DFT results

clean Ru(0001), reaction [C6H6N]* + Ru(dmbd)(CO)3 → [C6H6N]Ru(dmbd)(CO)2* + CO (Ru(dmbd)(CO)3 = tricarbonyl(2,3-dimethylbutadiene)ruthenium) at a full inhibitor layer of aniline (bound by aniline → C6H6N* + ½ H2; 1.9 per nm²), 1.57 nm² cell
functional: optB88-vdW//r²SCAN+rVV10
remark: not checked against measurements
energy change of reaction from isolated reactants to adsorbed products: -1.75 eV
energy of the separated products relative to the separated reactants: 0.20 eV